1. BaSrCa4P4 in C2/m: r2SCAN (remark: doubtful) conduction-band effective mass 0.66 m_0
2. SrZn₂F₆ in C2/m, no. 12, (001) plane strained biaxially by +2.4%: PBEsol static k value 8
3. BeCd₂ZnTe₄ in R3m, no. 160: HSE06 unit cell dimension a 4.391 angstrom, unit cell dimension c 43.65 angstrom, theoretical density 5.533 g/cc, mean nearest-neighbour distance 2.625 angstrom, min. Be–1NN distance 2.420 angstrom, d_max from Be to its first coordination shell 2.628 angstrom
4. CsK₃Te₂ in P-4m2, no. 115: PET-MAD-S 1.6 (machine-learned potential) softest optical mode frequency at q = 0 (negative if unstable) 45.28 cm^-1, mean phonon thermal conductivity κph at a temperature of 300 K 0.942 W/mK, κph(300 K) perpendicular to the c axis 1.038 W/mK, lattice thermal conductivity parallel to c (300 K) 0.752 W/mK, isotropic average of the lattice thermal conductivity tensor at 300 K in the absence of isotopic disorder 0.945 W/mK
5. Sn₄Se₃Te in R-3m, no. 166: HSE06 calculated VBM–CBM gap 0.0 eV
6. Si₅C₃Ge₂ in I-4m2, no. 119, (001) plane strained biaxially by +1.6%: r2SCAN (remark: doubtful) elastic strain energy 4.512 meV per atom
7. PbGeO₄ in P-42₁m, no. 113: r²SCAN+rVV10 average volume per atom 11 Å³ per atom
8. ZrNb₂Si₂C₅ in R3m, no. 160: r2SCAN (remark: without LO-TO splitting) top zone-centre optical mode 816 cm^-1
9. D03-ordered Fe₃Al, (001) plane strained biaxially by +1%: TASK net magnetic moment μ 1.9 μB/atom; vs observed: unstrained Fe3Al (Fm-3m): saturation moment per atom 1.3 μB
10. ZrNbSn in I4/mmm, no. 139, (110) plane strained biaxially by +2%: MACE-MPA-0 (machine-learned potential) (remark: without LO-TO splitting) top zone-centre optical mode 208 cm^-1
11. RbScS₂ in P6₃/mmc, no. 194, with the lattice vectors of CsScS₂: HSE06 calculated smallest direct gap 3.315 eV
12. NbNiGe in I4/mmm, no. 139: MACE-MPA-0 (machine-learned potential) formation energy per atom -0.5 eV atom⁻¹